crystal; case; functional; remark; ⁷¹Ga quadrupolar coupling constant C_Q [MHz]
Ga-Zn-O in the amorphous phase (Ga:Zn at. ratio 2:1); "Ga atom (bonded to 4 O; 3.80 Å from the defect) at an O vacancy (charge 0; the missing O was bonded to 2 Ga and 1 Zn; nearest metals Zn at 1.6 Å, Ga at 1.7 Å, Ga at 2.4 Å, Ga at 3.1 Å and Ga at 3.2 Å)"; LAK on r2SCAN geometries; "such values missed their lab check; a learned potential made the glass"; -7.3
amorphous Ga-Zn oxide (Ga:Zn = 1:2); Ga atom (bonded to 4 O at 1.80 to 1.88 Å) (the higher in coupling of 2 such), defect-free, quenched sample 3; HSE06 on r2SCAN geometries; "such values missed their lab check; a learned potential made the glass"; -10.2